formula, space group, theory, result
CaMgSe2, R-3m, r²SCAN, shear modulus 37 GPa; Young's modulus 92 GPa
La4Zn2O, I4/mmm, r²SCAN, volume 27.0 Å³/atom
Ba2La8Al2BiO3Te, Cmmm, r2SCAN+rVV10, formation energy -1.62 eV/atom
Ba12Lu23AgO48, Pm, r²SCAN, net magnetic moment 0.00 μB/atom